Simulation summary

Calculations on a C atom (in CH3Al; bonded to 3 H and Al) of reacted AlMeCl2 (split into CH3Al (on Mo) and 2 × Cl (on Mo)) on adsorbate-free Mo(110) (coverage 0.89 per nm²) with r²SCAN ΔSCF on r²SCAN+rVV10 geometries (remark: not checked against measurements; other products may be lower; a charge-transfer final state, so the main line may lie higher) yield a core-level C 1s binding-energy shift (relative to C bonded to 3 H and Al in gaseous AlMeCl2, after adding the adsorbate-free surface's work function) of -2.38 eV and a final-state (screening) part of the C 1s shift (relative to C bonded to 3 H and Al in gaseous AlMeCl2, after adding the adsorbate-free surface's work function) of -2.08 eV.